Q: What does HISS give for oxygen vacancy near the a-SiO2/a-InGaZnO4 interface (model 2) (within non-crystalline InGaZnO4, 1.3 Å from interface no. 2) (remark: one site in one model; shallow levels aren't counted; a lower structure may be missing)?
A: The stable charge state q at EF = EV (amorphous InGaZnO4) is 2 e and the thermodynamically stable charge state for EF at the a-InGaZnO4 CBM is 0.00 e.

Q: What does HSE06 hybrid DFT give for Ga-site Al with added F close to the a-Al2O3/a-InGaZnO4 interface (within non-crystalline InGaZnO4, 2.2 Å from interface no. 1) (remark: one site in one model; shallow levels aren't counted)?
A: The stable charge state q at EF = EV (amorphous InGaZnO4) is 1 e and the thermodynamically stable charge state for EF at the a-InGaZnO4 CBM is -1 e.